Computed values

| Crystal | Space group | Functional | Remark | Alloy formation enthalpy from the Pm-3m parent compounds Rb3KH4 and Cs3KH4 [meV atom⁻¹] |
|---|---|---|---|---|
| ordered Cs0.25Rb0.5K0.25H | P4/mmm, No. 123 | DFT-LDA | doubtful: the cell and its end members may not have kept one structure | 9.399 |